Ti3V3MoCo in R-3
functional: LDA
mean density of states in a window of roughly ±0.4 eV centred on EF: 1.226 states/eV per atom

TiCo2Ge in Fm-3m
functional: SOGGA
mean density of states in a window of roughly ±0.4 eV centred on EF: 0.538 states/eV per atom
spin polarisation in the vicinity of the Fermi level: -2.54 %
largest atomic spin magnetic moment: 1.009 Bohr magnetons

Ag5 Al2 in C2/c
functional: r²SCAN
mean density of states in a window of roughly ±0.4 eV centred on EF: 0.259 states/eV per atom

Pd1 Sb2 Y1 in P4/nmm
functional: HSE12
mean density of states in a window of roughly ±0.4 eV centred on EF: 0.415 states/eV per atom

Co1 Cu1 O4 in I41md, P = 12 GPa
functional: LDA
mean density of states in a window of roughly ±0.4 eV centred on EF: 0.758 states/eV per atom
spin polarisation in the vicinity of the Fermi level: -5.22 %
largest atomic spin magnetic moment: 0.786 Bohr magnetons

Hf3NbO8 in P-4m2, -2.25% biaxial strain in the (001) plane, other dimensions held
functional: PBEsol
remark: doubtful: the average over energy may be far from the value at the Fermi level itself, and can even change the other way
mean density of states in a window of roughly ±0.4 eV centred on EF: 0.311 states/eV per atom

ordered Hf0.5Zr0.5Co2 in P-3m1
functional: PBEsol
mean density of states in a window of roughly ±0.4 eV centred on EF: 1.257 states/eV per atom
spin polarisation in the vicinity of the Fermi level: -17.11 %
largest atomic spin magnetic moment: 0.667 Bohr magnetons

tantalum digermanide (TaGe2) in Pnma, +1.5% [100] uniaxial strain
functional: PBEsol
mean density of states in a window of roughly ±0.4 eV centred on EF: 0.463 states/eV per atom
strain energy per atom: 2.318 meV/atom
uniaxial tensile stress (negative in compression): 3.229 GPa

Al2TaC2 in C2/m, C2/m order
functional: SCAN
mean density of states in a window of roughly ±0.4 eV centred on EF: 0.287 states/eV per atom

Al1 Na2 O4 V1 in P2/m
functional: r²SCAN
remark: not the ground state
mean density of states in a window of roughly ±0.4 eV centred on EF: 0.363 states/eV per atom
largest atomic spin magnetic moment: 1.769 Bohr magnetons

Ag2 F7 Zn2 in C2/m
functional: PBEsol
remark: doubtful: the average over energy may be far from the value at the Fermi level itself, and can even change the other way
mean density of states in a window of roughly ±0.4 eV centred on EF: 0.391 states/eV per atom

Ge3 Si10 Sn1 in R3m
functional: PBEsol
mean density of states in a window of roughly ±0.4 eV centred on EF: 0.101 states/eV per atom

Nb1 Re1 S8 Zr2 in Imm2, -1.5% [001] uniaxial strain
functional: rVV10
mean density of states in a window of roughly ±0.4 eV centred on EF: 0.307 states/eV per atom
strain energy per atom: 1.785 meV/atom
uniaxial tensile stress (negative in compression): -1.861 GPa

Al6 Nb1 Ti1 in Cmme, P = 6 GPa
functional: PBEsol
mean density of states in a window of roughly ±0.4 eV centred on EF: 0.301 states/eV per atom

ordered Ba1.5Sr0.5NiSbO6 in P-4m2
functional: v2-sregTM
mean density of states in a window of roughly ±0.4 eV centred on EF: 0.188 states/eV per atom

Ga2 Pd2 U1 in I4/mmm
functional: PBEsol
mean density of states in a window of roughly ±0.4 eV centred on EF: 1.631 states/eV per atom
largest atomic spin magnetic moment: 2.361 Bohr magnetons

VMnFeMg in F-43m
functional: r²SCAN+rVV10
remark: doubtful
mean density of states in a window of roughly ±0.4 eV centred on EF: 0.568 states/eV per atom
spin polarisation in the vicinity of the Fermi level: -6.17 %
largest atomic spin magnetic moment: 3.703 Bohr magnetons

Mn4 Pd4 Pt5 in I4/m
functional: vdW-DF
mean density of states in a window of roughly ±0.4 eV centred on EF: 0.813 states/eV per atom
spin polarisation in the vicinity of the Fermi level: 26.87 %
largest atomic spin magnetic moment: 3.743 Bohr magnetons

ordered Sc2Ni3Si0.5Ge0.5 in P-3m1, uniaxial strain ∥ [11-20]: +1.6%, transverse dimensions constant
functional: r²SCAN
mean density of states in a window of roughly ±0.4 eV centred on EF: 0.577 states/eV per atom
strain energy per atom: 2.909 meV/atom
uniaxial tensile stress (negative in compression): 4.163 GPa

IrMn in P4/mmm, +1.2% shear strain between [110] and [001]
functional: PBEsol
mean density of states in a window of roughly ±0.4 eV centred on EF: 0.985 states/eV per atom
largest atomic spin magnetic moment: 2.015 Bohr magnetons
strain energy per atom: 1.343 meV/atom
σ_shear: 2.819 GPa

Mn1 Ni2 Rh1 Se8 in C2/m
functional: PBEsol
remark: not the ground state
mean density of states in a window of roughly ±0.4 eV centred on EF: 0.455 states/eV per atom
spin polarisation in the vicinity of the Fermi level: -3.02 %
largest atomic spin magnetic moment: 3.283 Bohr magnetons

ordered Sn1.5Ge2.5Pb3 in Cm
functional: PBEsol
mean density of states in a window of roughly ±0.4 eV centred on EF: 0.183 states/eV per atom

Sb3 Te4 in P63/m
functional: HSE06
mean density of states in a window of roughly ±0.4 eV centred on EF: 0.438 states/eV per atom

Co1 Pt1 Ru5 Ta5 in Imm2, sheared by +6.75% between the [010] and [001] axes
functional: r²SCAN
mean density of states in a window of roughly ±0.4 eV centred on EF: 0.688 states/eV per atom
strain energy per atom: 23.09 meV/atom
σ_shear: 7.332 GPa